compound  symmetry  case  theory  remark  result
MgZnGe2O6  R3, No. 146  ε_[11-20] = +2.4%, uniaxial  MACE-MPA-0 (machine-learned potential)  -  elastic strain energy 4.462 meV/atom; tension-positive uniaxial stress 5.841 GPa
V2Al5  P4/mbm  +0.5% biaxial strain in the (001) plane  PET-MAD-S 1.6 (machine-learned potential)  -  elastic strain energy 0.679 meV/atom; ⟨σ_∥⟩ (tension positive) 1.434 GPa
GeSi2O6  C2, No. 5  (001)-plane biaxial strain: +3%  PBEsol  -  elastic strain energy 4.235 meV/atom; ⟨σ_∥⟩ (tension positive) 2.022 GPa
Sn2CGe  R3m, No. 160  ε_[1-100] = +1%, uniaxial  MACE-MPA-0 (machine-learned potential)  -  elastic strain energy 0.465 meV/atom; tension-positive uniaxial stress 0.677 GPa
BiSb3Se3Te3  R3m, No. 160  (001)-plane biaxial strain: +0.8%  PBE+D3(BJ)  -  elastic strain energy 0.898 meV/atom; ⟨σ_∥⟩ (tension positive) 0.607 GPa
Mg2ZnCl6  C2/m, No. 12  (001)-plane biaxial strain: -1%  PBE+D3(BJ)  -  elastic strain energy 1.463 meV/atom; ⟨σ_∥⟩ (tension positive) -0.940 GPa
TaNbP2  C2, No. 5  (010)-plane biaxial strain: -0.5%  PBE  -  elastic strain energy 1.032 meV/atom; ⟨σ_∥⟩ (tension positive) -1.941 GPa
Ga2AlSb3  I-4m2, No. 119  applied [110]–[001] shear of +1.5%  PBE  -  elastic strain energy 0.759 meV/atom; shearing stress 0.538 GPa
tetragonal perovskite BaTiO3  -  (001)-plane biaxial strain: +1.5%  PET-OMAD-S (machine-learned potential)  -  elastic strain energy 4.830 meV/atom; ⟨σ_∥⟩ (tension positive) 3.989 GPa
InGaAl2N4  P-42m, No. 111  +1% biaxial strain parallel to (001), zero out-of-plane strain  PBEsol  -  elastic strain energy 2.722 meV/atom; ⟨σ_∥⟩ (tension positive) 3.809 GPa
Ru4GeSi3  R3, No. 146  -4.5% biaxial strain parallel to (0001), zero out-of-plane strain  PBEsol  -  elastic strain energy 104.5 meV/atom; ⟨σ_∥⟩ (tension positive) -30.94 GPa
Cu4In3AlO8  P2/m, No. 10  uniaxial [001] strain of +1%, laterally clamped  PBEsol  -  elastic strain energy 1.295 meV/atom; tension-positive uniaxial stress 3.651 GPa
2H-WSe2  P63/mmc, No. 194  (0001)-plane biaxial strain: -1.2%  PBE+D3(BJ)  -  elastic strain energy 4.378 meV/atom; ⟨σ_∥⟩ (tension positive) -2.935 GPa
WRh3  P63/mmc, No. 194  (0001)-plane biaxial strain: +2%  PBE  doubtful  elastic strain energy 16.59 meV/atom
ZrTiTa2Ir4Si4  Pm  -3% biaxial strain in the (001) plane  PET-OMAD-S (machine-learned potential)  -  elastic strain energy 32.43 meV/atom; ⟨σ_∥⟩ (tension positive) -12.14 GPa
Si4Ge3Sn  Cm, No. 8  ε_[010] = +0.8%, uniaxial  PBE  -  elastic strain energy 0.571 meV/atom; tension-positive uniaxial stress 0.998 GPa